According to SevenNet-0 (machine-learned potential), monoclinic La4Ag2As4SO [Cm] (remark: doubtful: the cell and its end members may not have kept one structure) has a ΔE_mix vs. C2/m La2AgAs2O and C2/m La2AgAs2S of 37.02 meV per atom.